{"formula": "Au₂RuO₆", "sg": "P-4n2", "xc": "r²SCAN+U", "volume [Å³/atom]": 12.8}
{"formula": "Ag₂ScRuO₅", "sg": "P-1", "xc": "DFT (r2SCAN)", "volume [Å³/atom]": 13.0}
{"formula": "Sr₄HfSiO₈", "sg": "Cmmm", "xc": "DFT (r2SCAN)", "volume [Å³/atom]": 13.4}
{"formula": "ZrAu₂Al₂", "sg": "I4/mmm", "xc": "DFT (r2SCAN)", "volume [Å³/atom]": 18.3}
{"formula": "RuO₃", "sg": "P2₁/c", "xc": "r²SCAN+rVV10", "volume [Å³/atom]": 10.7}
{"formula": "Ba2V2Se5", "sg": "Pbam", "xc": "DFT (r2SCAN)", "volume [Å³/atom]": 28.3}
{"formula": "ErCrCoSi₂", "sg": "P4/nmm", "xc": "DFT-PBEsol", "volume [Å³/atom]": 14.7}
{"formula": "In3WO6", "sg": "R-3", "xc": "DFT (r2SCAN)", "volume [Å³/atom]": 17.4}
{"formula": "BaV2O5(OH)", "sg": "Pm", "xc": "r²SCAN+U", "volume [Å³/atom]": 13.5}
{"formula": "Na2TcPb", "sg": "R3m", "xc": "DFT (r2SCAN)", "volume [Å³/atom]": 25.4}
{"formula": "TiMo6Se8", "sg": "P-1", "xc": "r²SCAN+rVV10", "volume [Å³/atom]": 20.4}
{"formula": "Re₃Be₄B₄", "sg": "I4/mmm", "xc": "DFT (r2SCAN)", "volume [Å³/atom]": 8.7}
{"formula": "Fe4In2O9", "sg": "P-3c1", "xc": "DFT (r2SCAN)", "volume [Å³/atom]": 10.9}
{"formula": "MnSnO4", "sg": "I41md", "xc": "r²SCAN+U", "volume [Å³/atom]": 10.7}
{"formula": "Y₃Zr₂N₄", "sg": "P-3m1", "xc": "r²SCAN+rVV10", "volume [Å³/atom]": 15.1}
{"formula": "YAl₃Se₆", "sg": "P2₁/c", "xc": "r²SCAN+rVV10", "volume [Å³/atom]": 24.8}
{"formula": "Ba₃RhAs₃", "sg": "C2/m", "case": "no spin", "xc": "DFT (r2SCAN)", "volume [Å³/atom]": 31.2}
{"formula": "TiRu₂P₃", "sg": "P2₁/m", "xc": "r²SCAN+rVV10", "volume [Å³/atom]": 14.1}
{"formula": "YbSiBr₆", "sg": "P1", "xc": "r²SCAN+rVV10", "volume [Å³/atom]": 35.7}
{"formula": "Hg2CuTi-type Ti₂MnAl", "xc": "DFT (r2SCAN)", "volume [Å³/atom]": 15.7}
{"formula": "MnAlB₄", "sg": "P6/mmm", "xc": "DFT (r2SCAN)", "volume [Å³/atom]": 8.4}
{"formula": "Sr₂Co₂ScN₃", "sg": "C2/m", "xc": "DFT (r2SCAN)", "volume [Å³/atom]": 16.0}
{"formula": "CaMgBe4P4", "sg": "P-3m1", "xc": "r²SCANh", "volume [Å³/atom]": 15.1}
{"formula": "Ba₂Bi₂OSe₄", "sg": "C2/m", "xc": "DFT (r2SCAN)", "volume [Å³/atom]": 29.5}